First-principles data

Within HSE06 hybrid DFT, vanadium replacing Hf in monoclinic HfO₂ (ground-state structure at each charge state q) (remark: not checked against measurements) is found to have a minimum principal component of the elastic dipole tensor, charge state +1, Fermi level at the valence band maximum (positive for expansion) of -14.9 eV, a P_2 (principal elastic dipole components ordered P_1 ≤ P_2 ≤ P_3, positive = expansive), q = +1, E_F = E_VBM of -6.1 eV and a maximum principal elastic dipole, charge +1, E_F − E_VBM = 0 (positive for expansion) of 3.4 eV.